Calculated properties

Formula, System, Theory, Remark, A_iso(⁷⁵As) [MHz], ⁷⁵As dipolar hyperfine coupling A_dip (A∥ = A_iso + 2A_dip) [MHz]
GaAs, "P_Ga center, charge +1, spin 1/2, about C3v symmetry, nucleus: As with 1 P at 2.42 Å and 3 Ga at 2.50 Å, 3.96 Å from the atom with the most spin", PBEsol on HSE06 geometries, "rough, as it's sensitive to the k-mesh; the isotropic part lacks core polarization; in a test radical the isotropic part was over 25% off the all-electron value", 34.0, 22.9